We ran DFT (PBEsol) on Nb₂TaCN₂ (space group Cm, no. 8) (remark: doubtful: it includes the strain energy of another functional's geometry) and found that its formation energy per atom is -1.00 eV atom⁻¹.

When ordered PbS₀.₂Te₀.₈ (space group I4/mmm, no. 139) is calculated with AM05, the formation energy per atom is -0.42 eV atom⁻¹.

We ran SevenNet-l3i5 (machine-learned potential) on ordered Ge₀.₅Sn₀.₅TiO₃ (space group Fm3̄m, no. 225) and found that its formation energy per atom is -2.06 eV atom⁻¹.

When scheelite-type HfGeO₄ is calculated with DFT (PBE), the formation energy per atom is -2.58 eV atom⁻¹.

We ran LAK on Al₂Co₂Ti (space group I4/mmm, no. 139) (remark: doubtful: it includes the strain energy of another functional's geometry) and found that its formation energy per atom is -0.30 eV atom⁻¹.

When CuCl (zincblende, F-43m) is measured, the formation enthalpy is -134.7 kJ/mol, or -0.698 eV/atom (298 K). When CuCl (space group P4/nmm, no. 129) is calculated with optB88-vdW (remark: doubtful: it relaxed to a cell whose proportions differ from the given one's by over 8%), the formation energy per atom is -0.51 eV atom⁻¹.

We ran TPSS on YbPbS2 (space group R-3m) (remark: doubtful: it includes the strain energy of another functional's geometry) and found that its formation energy per atom is -1.45 eV atom⁻¹.

We ran PET-OMAD-S (machine-learned potential) on Mg3Hg2ZnSe6 (space group P3m1) and found that its formation energy per atom is -0.77 eV atom⁻¹.

When ordered Na₀.₅Li₀.₅GaSe₂ (space group C222₁, no. 20) is calculated with PBE+D3 (remark: doubtful: it includes the strain energy of another functional's geometry), the formation energy per atom is -0.87 eV atom⁻¹.

When CaSi2 (C12, R-3m) is measured, the formation enthalpy is -151 kJ/mol (298 K). When CaSi2 (space group I41/amd) is calculated with DFT (PBEsol), the formation energy per atom is -0.42 eV atom⁻¹.

We ran SCAN on ZrMoN2 (space group P3m1) (remark: doubtful: it includes the strain energy of another functional's geometry) and found that its formation energy per atom is -0.95 eV atom⁻¹.

When VCa₂SeO₆ (space group I4/m, no. 87) is calculated with PBE+U, the formation energy per atom is -2.39 eV atom⁻¹.

When Sc5In3N8 (space group Pmm2) is calculated with DFT (PBE), the formation energy per atom is -1.04 eV atom⁻¹.

We ran DFT (PBEsol) on Sn₂CdSe₂Te (space group Imm2, no. 44) and found that its formation energy per atom is -0.37 eV atom⁻¹.

We ran DFT-LDA on ordered Ge₀.₄Si₀.₆C (space group R3m, no. 160) (remark: doubtful: it includes the strain energy of another functional's geometry) and found that its formation energy per atom is 0.48 eV atom⁻¹.

When ordered Sr₀.₅Ba₀.₅ZrO₃ (space group Pmm2, no. 25) is calculated with DFT (PBE) (remark: doubtful: it includes the strain energy of another functional's geometry), the formation energy per atom is -3.24 eV atom⁻¹.